Simulation summary

compound; symmetry; method; calculated E_LUMO − E_HOMO [eV]
RuAl2; I4/mmm; DFT-PBEsol; 0.000